DFT results

We ran r2SCAN on cubic ordered Ba$_{0.5}$Sr$_{0.5}$TiO$_3$ in Fm-3m (remark: doubtful: the cell and its end members may not have kept one structure) and found that its ΔE$_{mix}$ vs. I4/mcm SrTiO$_3$ and I4/mcm BaTiO$_3$ is 7.845 meV atom⁻¹.